Within PBE+U+D3(BJ), Cu2CdSnO4 (P-3m1) (at 8 GPa) is found to have a computed energy gap of 0.00 eV.
Within r2SCAN+D4, rock-salt AgCl is found to have a computed energy gap of 1.48 eV. As measured, it has a band gap of 3.2 eV (rock-salt, 300 K, indirect).
ZrHf3O8 (#1) (-1.5% biaxial strain in the (001) plane) was studied in HSE06@PBE, where its computed energy gap equals 6.19 eV.
Within LDA, Ni2CoGe6 (#139) (+1% biaxial strain in the (001) plane) is found to have a computed energy gap of 0.00 eV.
Within HSE06@PBE, ilmenite NaSbO3 (#148) is found to have a computed energy gap of 4.53 eV. When it is measured, the band gap is 3.6 eV (ilmenite).
Within revPBE, Zr2HfCN2 (#44) (+1.8% shear strain between [010] and [100]) is found to have a computed energy gap of 0.00 eV.
Within HSE06@PBE, GaAlN2 (#156) (-3% biaxial strain in the (11-20) plane, other dimensions held) is found to have a computed energy gap of 4.70 eV.
Nb2TeC (Imm2) was studied in r²SCAN, where its computed energy gap equals 0.00 eV.
rock-salt BaTe (#225) was studied in PBE, where its computed energy gap equals 1.61 eV.
Within PBE, Zn2Pb4SeTe5 (#6) (-0.5% uniaxial strain along [100]) is found to have a computed energy gap of 0.59 eV.
Within PBE, ZnGeS2 (R-3m) is found to have a computed energy gap of 0.00 eV.
ZnCuO2 (#216) was studied in revPBE, where its computed energy gap equals 0.00 eV.
Al4Ni3Pd (#123) was studied in PBEsol, where its computed energy gap equals 0.00 eV.
MnP-type NiGe (-2% biaxial strain in the (010) plane) was studied in r²SCAN, where its computed energy gap equals 0.00 eV.
Within MS2, Ga3InP4 (#160) (+1.5% biaxial strain in the (0001) plane) is found to have a computed energy gap of 1.37 eV.
Within WC, Ni5Fe (#164) is found to have a computed energy gap of 0.00 eV.